Calculated properties

* methylated amorphous SiO2 (a model of SiOCH), with 2.8 Si-CH3 and 1.4 OH per nm², bis(2,4-dimethylpentadienyl)ruthenium adsorbed on a full inhibitor layer of acetic acid (bound by AcOH + OH* → C2H3O2* + H2O; 0.7 per nm²), 1.45 nm² cell: transition-state theory on optB88-vdW//r2SCAN+rVV10 (remark: not checked against measurements; one patch of a glass that a learned potential made; the slab may have a lower form; with estimated vibrations) log10 of the rate constant of molecular desorption in s⁻¹ (150 °C) 10.3, log10 of the rate constant of molecular desorption in s⁻¹ (250 °C) 12.0, log10 of the rate constant of molecular desorption in s⁻¹ (350 °C) 13.1